Simulation summary

| Crystal | Case | Functional | Total spin population on the N atoms [electrons] | Total spin population on the Si atoms [electrons] | Total spin population on the Zn atoms [electrons] |
|---|---|---|---|---|---|
| β-silicon nitride | point defect Zn_Si, net charge -1, electron spin 1/2, roughly Cs local symmetry | PBEsol on HSE06 geometries | 0.96 | 0.02 | 0.02 |